Calculated properties

Formula, Case, Method, "Mean lateral stress (at the highest normal stress, tension positive) [GPa]", Shear stress on the boundary plane (at the highest normal stress) [GPa]
Ru (101̄3)[12̄10] STGB (hcp), "uniaxial tensile strain along the GB normal, no Poisson contraction, 0 K, 44-site bicrystal, narrowest width 2.7 Å, GB separation 13 Å, cutoff energy 450 eV", r²SCAN, 16.4, 0.0
interstitial C at the Σ7 (321)[-111] symmetric tilt grain boundary in bcc W, "0 K tensile test normal to the grain boundary with no lateral cell relaxation, one C atom for every 0.38 nm² of boundary, 60-site bicrystal model measuring 5.5 Å in its narrowest direction with a boundary every 13 Å", r²SCAN, 19.2, 0.0